Computed values

r2SCAN+rVV10 run on CsSmGeSe4 (space group P212121) finished: field gradient Vzz (Cs) = 6.12 ×10²¹ V/m², field gradient's asymmetry (Cs) = 0.27, quadrupole coupling size (Cs) = 0.507 MHz, highest NQR line (Cs) = 0.108 MHz, field gradient Vzz (Ge) = -2.21 ×10²¹ V/m², field gradient's asymmetry (Ge) = 0.83
DFT-r2SCAN run on Nb3Mn2Ga3 (space group Immm) finished: mean Bader basin volume (Nb) = 16.3 Å³, mean Bader basin volume (Mn) = 13.5 Å³, mean Bader basin volume (Ga) = 16.8 Å³
r2SCAN+rVV10 run on SrPd2Bi (space group R-3m) finished: nearest neighbours (Pd–Bi) = 2.77 Å, nearest neighbours (Sr–Pd) = 3.05 Å
DFT-r2SCAN run on CaRh6Sb4 (space group P-6m2) finished: wavelength (dip in reflectance) = 650 nm, reflectance (dip in reflectance) = 49 %
DFT-r2SCAN run on Ag2CuAlSe4 (space group I-4) finished: energy of formation = -0.38 eV/atom
r2SCAN+rVV10 run on La2Y2CSb2 (space group I4/mmm) finished: nearest neighbours (Y–C) = 2.41 Å, nearest neighbours (La–C) = 2.70 Å, nearest neighbours (Y–Sb) = 3.27 Å
DFT-r2SCAN run on TaV2N (space group C2/m) finished: elastic constant (C44) = 93.0 GPa, elastic constant (C55) = 110 GPa, elastic constant (C66) = 112 GPa, elastic constant (C15) = 24.5 GPa, elastic constant (C25) = -26.3 GPa, elastic constant (C35) = 8.4 GPa
DFT-r2SCAN run on Fe4Rh5Pt (space group P4/mmm) finished: interband ε2 (0.5 eV) = 51, interband ε2 (0.75 eV) = 50, interband ε2 (1 eV) = 44, interband ε2 (1.25 eV) = 34, interband ε2 (1.5 eV) = 31, interband ε2 (2 eV) = 28
r2SCAN+U run on Cs2NpCl4F2 (space group I4/mmm) finished: energy of formation = -2.71 eV/atom
r2SCAN+rVV10 run on Sr3PbSe4 (space group Pmmm) finished: mean electron mass = 0.23 m_e
DFT-r2SCAN run on BaPdAl (space group P213) (remark: metallic, and in good metals electrons carry most of the heat) finished: bulk over shear modulus = 4.42, longitudinal sound speed = 3.40 km/s, transverse sound speed = 1.42 km/s, mean sound speed = 1.60 km/s, Debye temperature = 158 K, minimum lattice thermal conductivity = 0.38 W/(m K)
DFT-HSE06 run on ZnPt2RhO6 (space group Cmmm) finished: calculated band gap = 0.00 eV
r2SCAN+rVV10 run on In4SnTe3 (space group I4/mcm) finished: permittivity at 633 nm (ε1) = -0.87, permittivity at 633 nm (ε2) = 49
r2SCAN+U+rVV10 run on Rb2MnI2Cl4 (space group I4/mmm) finished: electron mass (in the ab plane) = 1.5 m_e, electron mass (along c) = 0.16 m_e
DFT-r2SCAN run on Na3SbO(PO4)2 (space group P212121) finished: energy of formation = -2.23 eV/atom
DFT-r2SCAN run on Ca6In5 (space group Immm) finished: volume = 30.5 Å³/atom
DFT-r2SCAN run on Sc3Co2Ni (space group P4/mmm) finished: energy of formation = -0.37 eV/atom
DFT-r2SCAN run on Sc3NbPd12 (space group P4/mmm) finished: interband ε2 (3 eV) = 23, interband ε2 (5 eV) = 7.4
r2SCAN+rVV10 run on MgFeSb6 (space group C2/m) finished: nearest neighbours (Fe–Sb) = 2.58 Å, nearest neighbours (Mg–Sb) = 2.83 Å
r2SCAN+U run on Sr4CoTiO8 (space group Cmmm) finished: mean electron mass = 4.50 m_e
DFT-r2SCAN run on Y2Sc3Se6 (space group C2/m) finished: bulk modulus = 69 GPa
DFT-r2SCAN run on KLa5V2O13 (space group C2/m) finished: elastic constant (C46) = 3.5 GPa
DFT-r2SCAN run on ZnZrTe2 (space group Amm2) finished: bulk modulus = 60 GPa
DFT-r2SCAN run on NaZn2(HPO4)(PO4) (space group P-1) finished: quadrupole coupling size (H) = 0.196 MHz, highest NQR line (H) = 0.154 MHz